Formula, Space group, Case, Method, Result, observed
zinc-blende InP, F-43m, -, r2SCAN+rVV10, net magnetic moment μ 0.00 μB/atom, -
Mg2NiO4, Imma, -, r2SCAN+U, mass per unit volume 4.05 g cm⁻³; E_hull (compound itself excluded from the hull) 95 meV/atom, -
Nd4Ti3O12, R-3, -, r2SCAN meta-GGA, mass per unit volume 6.69 g cm⁻³; E_hull (compound itself excluded from the hull) 15 meV/atom, -
BaSrV2O6, P6_3/mmc, -, r2SCAN meta-GGA, variation of reflectance R with polarisation at 633 nm 1 points; mean interband contribution to Im ε between 800 and 2500 nm 7.0; mean absorption cross section per unit volume of a small sphere in water at wavelengths from 700 to 1350 nm 16.9 μm² per μm³; mean absorption cross section per unit volume of a small sphere in water at wavelengths from 400 to 700 nm 2.2 μm² per μm³, -
LiSi3As3, Pbam, "temperature: 300, mass of: Li, mass: 23.0", "Boltzmann equation in r2SCAN+rVV10, with Li's mass set to 23", "average lattice thermal conductivity at 300 K (BTE, r2SCAN) with the atomic mass of one element changed 3.87 W/m-K; phonon thermal conductivity κ_ph in the highest-κ direction at 300 K, from the Boltzmann equation with r2SCAN and a modified mass for one element 8.47 W/m-K; r2SCAN BTE phonon thermal conductivity κ_ph in the direction of poorest heat conduction at 300 K, with one element assigned a different mass 1.02 W/m-K; lattice thermal conductivity anisotropy κ_max/κ_min at 300 K with one element's mass changed (BTE, r2SCAN) 8.34; direction-averaged κ_L at 300 K without isotope scattering (r2SCAN phonon BTE, modified atomic mass for one element) 3.96 W/m-K; average frequency-normalised phonon broadening at 300 K from Boltzmann transport in r2SCAN with a modified mass for one element 2.00 %", -
SrCaTa3NbSi8O28, P1, -, r2SCAN meta-GGA, mass per unit volume 4.04 g cm⁻³; E_hull (compound itself excluded from the hull) 51 meV/atom; E_coh 6.67 eV/atom, -
CuCdGe3As5, P1, temperature: 300, "Boltzmann equation in PET-MAD, on a structure that the potential relaxed and DFT didn't", "coherence fraction κ_C/κ_L at 300 K (MLIP, BTE) 1.39 %; fractional four-phonon scattering rate Γ_4/Γ_tot of heat-carrying phonons at 300 K from the Boltzmann transport equation (BTE) using an ML interatomic potential 7.6 %; MLIP-BTE mean free path Λ_50 at 50% thermal conductivity accumulation at 300 K 155.2 nm; a-axis lattice thermal conductivity at 300 K (BTE, machine-learned potential) 7.86 W/m-K; phononic thermal conductivity κ_ph parallel to the crystallographic b axis at 300 K from the BTE with a machine learning potential (MLP) 7.94 W/m-K; lattice contribution to the c-axis thermal conductivity at 300 K from Boltzmann transport theory with a machine learning potential (MLP) 7.84 W/m-K", -
Ir2S3, Pbcn, -, HSE06 hybrid DFT, calculated lowest direct bandgap 1.82 eV; calculated energy gap including spin-orbit interaction 1.70 eV, -
Sc3CoGa2Al9, P4/mmm, -, r2SCAN meta-GGA, net magnetic moment μ 0.00 μB/atom, -
NiSc4N4H, I4/mmm, -, r2SCAN meta-GGA, rigidity modulus 140 GPa; modulus of elasticity 339 GPa, -
BaCdTe2, C2/c, -, HSE06 hybrid DFT, net magnetic moment μ 0.00 μB/atom, -
GaTe, I4/mcm, -, HSE06 hybrid DFT, calculated VBM–CBM gap 0.38 eV, "GaTe (layered, C2/m): band gap = 1.8 eV (0 K)"